DFT results

Crystal, System, Method, Result
gaseous Te(nPr)2, -, PBE0-D3(BJ), Te-C distance (centre to ligand) 2.148 Å; intrinsic atomic orbital charge on the central Te 0.24 e; Bader charge on the central Te 0.38 e
gaseous Te(vinyl)Cl⁻, "doublet, anion of: chloro(vinyl)tellurium", ωB97X-D3(BJ), Te-C distance (center to ligand) 2.084 Å; Te-Cl distance 2.884 Å; C-Te-Cl angle 83 degrees
gaseous TeEt2⁺, "doublet, cation of: diethyltellurium", ωB97X-D3(BJ), Te-C distance (center to ligand) 2.113 Å; C-Te-C angle 98 degrees
gaseous TeEtF, name: ethylfluorotellurium, ωB97X-D3(BJ), Te-C distance (center to ligand) 2.116 Å; Te-F distance 1.922 Å; C-Te-F angle 93 degrees
gaseous TeMe(SiH3)⁺, "doublet, cation of: methyl(silyl)tellurium", ωB97X-D3(BJ), Te-C distance 2.114 Å; Te-Si distance 2.547 Å; C-Te-Si angle 95 degrees
gaseous Te(iPr)Cl, name: chloro(isopropyl)tellurium, ωB97X-D3(BJ), Te-C distance (center to ligand) 2.136 Å; Te-Cl distance 2.331 Å; C-Te-Cl angle 96 degrees
gaseous Te(iPr)Cl⁺, "doublet, cation of: chloro(isopropyl)tellurium", ωB97X-D3(BJ), Te-C distance (center to ligand) 2.137 Å; Te-Cl distance 2.246 Å; C-Te-Cl angle 97 degrees
gaseous Te(tBu)F⁻, "doublet, anion of: (tert-butyl)fluorotellurium", ωB97X-D3(BJ), Te-C distance (center to ligand) 2.166 Å; Te-F distance 2.329 Å; C-Te-F angle 81 degrees